When Ca₂OF₂ (space group P3̄m1) is calculated with TASK (remark: doubtful), the m_h* (harmonic average over directions) is 3.065 mₑ.
We ran PBEsol+D3(BJ) on CIN (space group Pmmn) (at 1.5 GPa) and found that its m_h* (harmonic average over directions) is 0.760 mₑ.
When COS (space group R3m) is calculated with r²SCAN-L, the m_h* (harmonic average over directions) is 4.817 mₑ.
When SrCa₃Ge₄O₁₂ (space group Pm) is calculated with PBEsol, the m_h* (harmonic average over directions) is 1.936 mₑ.
We ran HSE06+D3(BJ) on C₄H₄GaI₃N₂ (space group P1̄) (remark: doubtful) and found that its m_h* (harmonic average over directions) is 1.981 mₑ.
When C₁₀H₁₈Br₂N₄O₂Sn (space group P1̄) is calculated with rVV10 (remark: doubtful: the cell isn't fully relaxed), the m_h* (harmonic average over directions) is 4.033 mₑ.
We ran PBEsol on CsCN₅O₂ (space group Cc) (remark: doubtful) and found that its m_h* (harmonic average over directions) is 8.938 mₑ.
We ran r²SCAN on LaTaN₂O (space group Fmmm) (+3% axial strain in the [100] direction) and found that its m_h* (harmonic average over directions) is 2.274 mₑ, its total energy per atom referenced to zero strain is 11.63 meV atom⁻¹ and its uniaxial tensile stress (negative in compression) is 9.336 GPa.